formula; case; theory; remark; He ion energy at which the maximum energy transfer equals the threshold recoil energy [eV]; Ne ion energy at which the maximum energy transfer equals the threshold recoil energy [eV]; Ar ion energy at which the maximum energy transfer equals the threshold recoil energy [eV]; Kr ion energy at which the maximum energy transfer equals the threshold recoil energy [eV]; Xe ion energy at which the maximum energy transfer equals the threshold recoil energy [eV]; electron energy Ee required to produce the threshold recoil in a head-on elastic collision [keV]
amorphous SiO2 with 4.1 Si-CH3 per nm²; recoil ejection of O from the surface, momentum imparted along the outward normal to O lying 1.86 Å below the uppermost atom and held to the surface by 2 O-Si bonds, 1.45 nm² surface cell at 0 K; r2SCAN molecular dynamics; "not checked against measurements; a learned potential made the glass; from the kinematics of one elastic head-on hit from behind, so not a sputtering threshold"; 16.0; 10.4; 12.5; 19.0; 26.4; 69.8
initially adsorbate-free TiN(100) slab with Cl added at an areal density of 8.4 nm⁻²; recoil ejection of Cl from the surface, T = 0 K, cell area A = 0.71 nm², outward recoil ⊥ surface, outermost Cl bound to 1 surface Ti; r2SCAN molecular dynamics; "not checked against measurements; from the kinematics of one elastic head-on hit from behind, so not a sputtering threshold"; 10.0; 3.94; 3.66; 4.36; 5.45; 55.9
clean Ag(111); recoil ejection of Ag from the surface, kick along the outward normal to the Ag atom, which has 9 Ag-Ag bonds to the surface and is outermost, 0.86 nm² cell at 0 K; r2SCAN molecular dynamics; "this method missed its lab check on differences between elements' cohesive energies; from the kinematics of one elastic head-on hit from behind, so not a sputtering threshold"; 26.7; 6.93; 4.67; 3.74; 3.72; 157
β-Si3N4(0001) with surface densities of 6.0 nm⁻² for OH and 6.0 nm⁻² for NH; recoil ejection of H from the surface, 1.50 nm² slab at 0 K, H launched along the outward normal from 0.07 Å below the top atom, 1 bond to substrate O; r2SCAN molecular dynamics; "not checked against measurements; from the kinematics of one elastic head-on hit from behind, so not a sputtering threshold"; 11.4; 40.4; 76.2; 156; 242; 3.35
Si(111), with one OH on each top Si atom; recoil ejection of H from the surface, 1.15 nm² slab at 0 K, H launched along the outward normal from 0.01 Å below the top atom, 1 bond to substrate O; r2SCAN molecular dynamics; "this method missed its lab check on differences between elements' cohesive energies; from the kinematics of one elastic head-on hit from behind, so not a sputtering threshold"; 8.17; 29.0; 54.7; 112; 174; 2.41
H/W(110) at a coverage of 4.7 atoms/nm²; recoil ejection of H from the surface, PKA: outermost H with 3 H–W bonds to the surface, direction: outward normal, cell: 0.85 nm², temperature: 0 K; r2SCAN molecular dynamics; "this method missed its lab check on differences between elements' cohesive energies; from the kinematics of one elastic head-on hit from behind, so not a sputtering threshold"; 5.04; 17.9; 33.8; 69.0; 107; 1.49
monolayer of MoSe2; recoil ejection of Se from the surface, kick along the outward normal to the Se atom, which has 3 Se-Mo bonds to the surface and is outermost, 1.51 nm² cell at 0 K; r2SCAN molecular dynamics; "not checked against measurements; from the kinematics of one elastic head-on hit from behind, so not a sputtering threshold"; 33.0; 9.35; 6.79; 6.07; 6.46; 185
bare zinc-blende ZnS(110); recoil ejection of S from the surface, momentum imparted along the outward normal to S lying 0.01 Å below the uppermost atom and held to the surface by 3 S-Zn bonds, 1.22 nm² surface cell at 0 K; r2SCAN molecular dynamics; "not checked against measurements; from the kinematics of one elastic head-on hit from behind, so not a sputtering threshold"; 19.3; 8.03; 7.71; 9.51; 12.1; 101
bare Si0.5Ge0.5(100), with buckled dimers (p(2×2)); recoil ejection of Ge from the surface, kick 50° from the outward normal at a random open azimuth to the Ge atom, which has 2 Ge-Ge and 1 Ge-Si bonds to the surface and is outermost, 1.22 nm² cell at 0 K; r2SCAN molecular dynamics; "not checked against measurements; from the kinematics of one elastic head-on hit from behind, so not a sputtering threshold"; 56.6; 16.5; 12.2; 11.3; 12.2; 289
Cl/Cu(110) at a coverage of 8.4 atoms/nm²; recoil ejection of Cl from the surface, PKA: outermost Cl with 2 Cl–Cu bonds to the surface, direction: outward normal, cell: 0.72 nm², temperature: 0 K; r2SCAN molecular dynamics; "this method missed its lab check on differences between elements' cohesive energies; from the kinematics of one elastic head-on hit from behind, so not a sputtering threshold"; 10.6; 4.18; 3.88; 4.62; 5.77; 59.0
rearranged form of bare monoclinic HfO2(001); recoil ejection of O from the surface, kick 25° from the outward normal at a random open azimuth to the O atom, which has 2 O-Hf bonds to the surface and is outermost, 1.06 nm² cell at 0 K; r2SCAN molecular dynamics; "not checked against measurements; from the kinematics of one elastic head-on hit from behind, so not a sputtering threshold"; 16.5; 10.7; 12.9; 19.6; 27.2; 71.8